Simulation summary

Q: What does PBEsol give for Sr2IrPtSn4 (space group Amm2)?
A: The Debye temperature derived from elastic moduli is 216.8 K.

Task: estimate the PBEsol result for Ta2Cr2C3 (space group C2/m).
Answer: Debye temperature derived from elastic moduli 589.8 K

Task: estimate the PET-OMat-S (machine-learned potential) result for CoNi6Ru5 (space group Immm).
Answer: Debye temperature derived from elastic moduli 455.1 K

Q: What does PBEsol give for SnIn2Ag8 (space group C2/m)?
A: The Debye temperature derived from elastic moduli is 203.5 K.

Q: What does PET-OMat-S (machine-learned potential) give for Ga2ZnS2Se2 (space group P1)?
A: The Debye temperature derived from elastic moduli is 285.4 K.

Task: estimate the HSE06 result for Sn2Hg3RbCsS8 (space group P1) (remark: doubtful: it relaxed to a cell whose proportions differ from the given one's by over 8%).
Answer: Debye temperature derived from elastic moduli 92.79 K

Task: estimate the SevenNet-l3i5 (machine-learned potential) result for Ga2Ge2O7 (space group C2/c).
Answer: Debye temperature derived from elastic moduli 453.4 K

Q: What does PBEsol give for Sc4AsTe4 (space group C2/m)?
A: The Debye temperature derived from elastic moduli is 291.8 K.

Task: estimate the PET-OMAD-S (machine-learned potential) result for PbSnCs2Se6 (space group P1).
Answer: Debye temperature derived from elastic moduli 121.4 K

Q: What does PET-OMAD-S (machine-learned potential) give for RuSbS (space group P2_1)?
A: The Debye temperature derived from elastic moduli is 402.4 K.

Task: estimate the EAM (force field) result for Pd2Ni4Co6Fe3 (space group Cm).
Answer: Debye temperature derived from elastic moduli 353.9 K

Task: estimate the HSE06 result for Pt2HfScLa (space group F222).
Answer: Debye temperature derived from elastic moduli 189.6 K